Calculated properties

Calculations on the reaction O-As(NMe2)2* + H2O → O-As(NMe2)(OH)* + HNMe2 (co-reactant's ligand exchange; following O-H* + As(NMe2)3 → O-As(NMe2)2* + HNMe2; the grafted As is bonded to one O of the surface) on (101) surface of α-cristobalite SiO2 with 4.9 Q³ silanols per nm² (periodic cell with a 1.63 nm² cross section) with rev-vdW-DF2//r²SCAN+rVV10 (remark: not checked against measurements) yield an adsorption energy before reaction (negative if bound) of -0.74 eV, a reaction energy (from the separated reactants to the separated products) of 0.13 eV, a reaction energy (from the separated reactants to the separated products, at the best site found) of -0.20 eV and a reaction energy (from the separated reactants to the adsorbed products, before desorption) of 0.22 eV.
With r²SCAN molecular dynamics, we obtain for the recoil ejection of SiBr from the surface of (2×1)-reconstructed silicon (100) surface with one bromine atom bonded to each dimer atom (surface-normal impulse toward the vacuum on all of SiBr, linked to the slab by 3 Si–Si bonds, its Si located 2.10 Å below the uppermost atom, 1.18 nm² cell at 0 K) (remark: this method missed its lab check on differences between elements' cohesive energies; a weaker kick already tears the group apart; the threshold for a recoil of one of its atoms alone could be quite different) a threshold recoil energy of 16.9 eV and a ratio of the threshold recoil energy to the frozen-atom removal energy of 2.75.
Calculations on the Ga vacancy near the interface between Al2O3 and Ga-terminated GaAs(001) (6.1 Å deep in GaAs, measured from interface 1 (upper cation-terminated (001) face of GaAs against Al2O3), 4 As neighbours) with DFT-HSE06 (remark: one site in one model; a broken-symmetry spin state) yield a net spin moment (charge state -1) of 0.00 μB, a shortest distance across the vacancy, As-As (charge state -1) of 3.72 Å and a largest Hirshfeld spin of one atom, on As (charge state -1) of -0.43 μB.
With DFT-r2SCAN, we obtain for vacancy-mediated antimony diffusion in ruthenium [P63/mmc] (substitutional on the Ru site, paired with V_Ru) a Bader charge of Sb (in the lowest state) of 0.41 e, a magnetic moment of Sb (in the lowest state) of 0 μB, a relaxation volume (in the lowest state) of 1.6 Å³ and a shortest Sb-Ru distance (in the lowest state) of 2.65 Å.
Calculations on the B_Al–Sc_Al pair in w-aluminum nitride (charge -1, spin 1/2, about C1 symmetry, nucleus: Sc with 5 N at 2.08 to 2.86 Å, part of the defect and with the most spin) with DD-PBE0 on HSE06 geometries (remark: transition-metal guests' couplings missed their lab check; the orbital term is left out, and may be large) yield an isotropic ⁴⁵Sc hyperfine coupling a of 34.7 MHz and an axial ⁴⁵Sc hyperfine coupling b (A∥ = a + 2b) of 20.4 MHz.
Calculations on a single N adatom on Zn(0001) with transition-state theory on r²SCAN+rVV10 (remark: this method missed its lab check on barriers) yield a rate per path of hopping in the easiest direction (25 °C) of 11000 s⁻¹, a rate per path of hopping in the easiest direction (100 °C) of 750000 s⁻¹, a rate per path of hopping in the easiest direction (250 °C) of 9.2e+07 s⁻¹ and a rate per path of hopping in the easiest direction (400 °C) of 1.3e+09 s⁻¹.
With r²SCAN+rVV10, we obtain for halite-structured ZnO with a cation-site Li occupancy of 4.17% and compensating oxygen vacancies making up 2.08% of the O sublattice (zero stress, one Zn46Li2O47 special quasirandom structure (SQS)) (remark: not checked against measurements) a lattice constant a of 4.249 Å.
With r²SCAN+rVV10 on rev-vdW-DF2 geometries, we obtain for an ordered monolayer of the carboxylic acid C12H25NO2 (R-COOH → RCOO* + H*, R = 11-aminoundecyl, H* on a surface anion) on clean wz-ZnO(10-10) surface (remark: this kind of calculation missed its lab check) a packing density with the lowest energy per molecule (out of 2.98, 3.98 and 4.47) of 2.98 molecules/nm².
Calculations on vacancy-mediated potassium diffusion in copper [Fm-3m] (substitutional on the Cu site, paired with V_Cu) with DFT-r2SCAN yield a Bader charge of K (in the lowest state) of 0.60 e, a magnetic moment of K (in the lowest state) of 0 μB, a relaxation volume (in the lowest state) of 12.7 Å³ and a shortest K-Cu distance (in the lowest state) of 2.54 Å.
With r²SCAN molecular dynamics, we obtain for the recoil ejection of AlCl(OH2) from the surface of reconstructed a-Al2O3 surface with OH, further modified with 3.6 HCl per nm² (individual trajectory after a 10.38 eV surface-normal kick toward the vacuum on AlCl(OH2) as a whole, linked to the slab by 3 Al–O bonds, its Al located 1.47 Å below the uppermost atom, 1.11 nm² cell at 0 K) (remark: may be off, as the trajectory didn't conserve energy well; a learned potential made the glass) an angle of its flight from the normal (as the AlCl(OH)2 comes clear) of 54 degrees, a kinetic energy of its lateral motion (as the AlCl(OH)2 comes clear) of 0.85 eV, a kinetic energy of its rotation and vibration (as the AlCl(OH)2 comes clear) of 1.50 eV, a kinetic energy of the slab (as the AlCl(OH)2 comes clear) of 2.40 eV and a largest displacement in the slab (as the AlCl(OH)2 comes clear) of 3.07 Å.
With RPBE, we obtain for one adsorbed Bi atom on an Fe(100) substrate (remark: the same calculation in r2SCAN+rVV10 missed its lab check on barriers) a hopping diffusion barrier in the easiest direction of 0.676 eV and a barrier for exchange with a surface atom of 1.100 eV.
With r²SCAN+rVV10//rev-vdW-DF2, we obtain for the reaction Al(CH3CH(CH2)CH3)(acac)* → Al(CH3CH(CH2)CH3)* + acac* on Al-terminated Ni2Al3(10-11) (acac: acetylacetonate) (remark: the same calculation in rev-vdW-DF2 missed its lab check) an activation barrier from the adsorbed reactant of 1.54 eV.
Calculations on the Li_Ga–Li_Ga pair in beta-gallium(III) oxide (charge 0, on the Ga site with 4 O at 1.84 to 1.87 Å, atom: Li with 4 O at 1.85 to 2.05 Å, part of the defect) with HSE06 ΔSCF on r²SCAN geometries (remark: such values missed their lab check, which had only other elements) yield a core-level Li 1s binding-energy shift (relative to Li on Ga's site at charge -2) of 1.29 eV.
With LAK with a full core hole on r²SCAN geometries, we obtain for an O atom (neighbours Ga at 1.84 Å (which has 4 O), Ga at 1.89 Å (4 O), Ga at 1.90 Å (4 O)) in amorphous ternary oxide containing gallium and zinc in a mole ratio of 1 to 2 (sample 2, generated by quenching, no defect introduced, smeared by 1 eV, energy axis anchored to the peak position measured for ZnO) (remark: such values missed their lab check; a learned potential made the glass) an onset of the O K-edge absorption (where the cross-section reaches 0.25 Mb) of 533.21 eV, a centroid of the O K-edge absorption (over 528 to 548 eV) of 538.77 eV, a peak energy of the O K-edge absorption (1st of 2 peaks) of 535.2 eV and a peak energy of the O K-edge absorption (2nd of 2 peaks) of 537.6 eV.
Calculations on a threefold-coordinated Si atom with one dangling bond and three C neighbours, near the interface between SiO2 and the polar (0001) and (000-1) faces of 4H-SiC (model no. 3) (0.6 Å into the 4H-SiC from interface 1, the Si face, (0001), of 4H-SiC against SiO2, total charge 0, reaction: Si• + NH3 → Si-NH2 + H) with r²SCAN + harmonic transition-state theory (remark: one path at one site in one model; the bonds that change differ from those named; the released atom ends up bonded, not free; only H's modes are counted; no tunnelling; not checked against measurements) yield a kinetic isotope effect on the forward rate, hydrogen over deuterium (at 125 °C) of 5.6, a kinetic isotope effect on the forward rate, hydrogen over deuterium (at 400 °C) of 2.8, a kinetic isotope effect on the reverse rate, hydrogen over deuterium (at 125 °C) of 2.5 and a kinetic isotope effect on the reverse rate, hydrogen over deuterium (at 400 °C) of 1.8.
With DFT-r2SCAN, we obtain for polar o-Hf0.5Zr0.5O2 with 3.12% of the cations replaced by Ba and 1.56% of the O sites left vacant as compensation ((111) epitaxial film, biaxial strain of +3%, alloy modelled by one Zr16Hf15BaO63 SQS, spatially uniform switching where the spacer layers turn polar and the polar layers turn into spacers) (remark: not checked against measurements) a switching barrier of 32.6 meV per formula unit, an energy of the reversed state relative to the start, with the dopants left in place of 10.3 meV per formula unit and a spontaneous polarization (half the charge switched along c) of 36.9 μC/cm².
With RPBE//rev-vdW-DF2, we obtain for the dissociation of adsorbed HfI2 into adsorbed HfI and I on the Hf/N-terminated HfN(100) surface (remark: this method puts whole depositions too far uphill) a reaction energy (each species adsorbed separately) of 0.50 eV.
Calculations on the reaction Mo(CH2CHCH2)Cp(CO)2* + O* → Mo(CH2CHCH2)(CO)2* + cyclo[CH(O)CHCHCHCH]* on Mo(110) precovered with 9.1 O per nm² (simulation cell of 1.75 nm² in the surface plane) with r²SCAN+rVV10//rev-vdW-DF2 (remark: the same calculation in rev-vdW-DF2 missed its lab check on clean surfaces' barriers; the layer rearranges into a higher form than its reference, and a lower one may exist; the barrier may be too low, as DFT didn't follow the whole path; only an estimate, as no saddle converged) yield an activation barrier from the separately adsorbed reactants of 4.07 eV.
Calculations on a self-supporting film (orientation (10-10), thickness 1.14 nm) of Cu-Al compound Cu2Al3 [P-3m1] (10 atomic layers, symmetric Al termination) with RPBE on rescaled r²SCAN geometries yield a density of states at the Fermi level of 0.324 states/(eV atom).
With transition-state theory on RPBE with PBEsol's prefactor, we obtain for a single Sn adatom on Rh(110) (remark: the same calculation in r2SCAN+rVV10 missed its lab check on barriers) a rate per path of hopping in the easiest direction (25 °C) of 920000 s⁻¹, a rate per path of hopping in the easiest direction (100 °C) of 1.7e+07 s⁻¹, a rate per path of hopping in the easiest direction (250 °C) of 4.5e+08 s⁻¹ and a rate per path of hopping in the easiest direction (400 °C) of 2.8e+09 s⁻¹.
With DFT-r2SCAN, we obtain for substitutional Mg on the Si site at the C core of the basal 90° Shockley partial dislocation in silicon carbide [P63mc] (4H polytype, Burgers vector 1/3⟨1-100⟩, line along ⟨11-20⟩, glide plane (0001), core structure: glide set, with the double-period reconstruction, one defect per 12.3 Å of line) a distance from Mg to its nearest atom (in the bulk, charge -2) of 2.08 Å and a Löwdin charge of Mg (in the bulk, charge -2) of 1.58 e.
With PBEsol on HSE06 geometries, we obtain for the Y_Hf–H_i pair in hafnium silicate [I41/amd] (charge -1, spin 1/2, about C1 symmetry, nucleus: Si with 4 O at 1.62 to 1.65 Å, 1.87 Å from the atom with the most spin) (remark: this charge is never the stable one; the isotropic part lacks core polarization) an isotropic ²⁹Si hyperfine coupling a of 17.7 MHz and an axial ²⁹Si hyperfine coupling b (A∥ = a + 2b) of -2.12 MHz.
With optB86b-vdW on r²SCAN geometries, we obtain for Pt migration by the vacancy mechanism in Ru2Al3 [I4/mmm] (on Ru's site, paired with a vacancy of Ru, rich limits set by the pure elements or spontaneous vacancies, ignoring other compounds) (remark: the same calculation in r2SCAN missed its lab check; an upper bound; diffusion in real samples may be far faster) an activation energy of diffusion with equilibrium vacancies (Ru-rich) of 5.45 eV and an activation energy of diffusion with equilibrium vacancies (Al-rich) of 3.78 eV.
Calculations on the Ti_Mg–V_Mg pair in magnesium oxide [Fm-3m] (energetically preferred configuration in each charge state) with DD-r²SCAN (remark: not checked against measurements) yield a transition level above valence band (-1/-2) of 6.89 eV, a pressure coefficient of the transition level's height above the valence band (-1/-2) of 30 meV/GPa and a pressure coefficient of the transition level's depth below the conduction band (-1/-2) of 35 meV/GPa.